Computed values

With DFT-r2SCAN, we obtain for Fe2CeSi2 (I4/mmm) a plasma frequency ω_p of 1.92 eV, a √⟨v_F²⟩ of 2.08 ×10⁵ m/s, a product of resistivity and mean free path of 35.0 ×10⁻¹⁶ Ω m², a smallest principal plasma frequency of 1.79 eV, a maximum plasma frequency of 2.14 eV and a figure of merit ρλ along the optimal transport axis of 34.4 ×10⁻¹⁶ Ω m².